compound  symmetry  case  experiment  theory  result
VCl2  C2/m, No. 12  (001) in-plane biaxial strain of -1%  unstrained VCl2 (hexagonal, P-3m1): density 3.09 g/cm³  PBE+D3(BJ)  length of lattice vector a 5.768 Å; unit-cell parameter b 3.545 Å; unit-cell parameter c 5.872 Å; density 3.373 g/cm^3; average distance from each atom to its closest neighbor 2.441 Å; d_min(V–first shell) 2.441 Å
NbMo3  Cmmm, No. 65  -  -  WC  mean atomic volume 16 Å³ per atom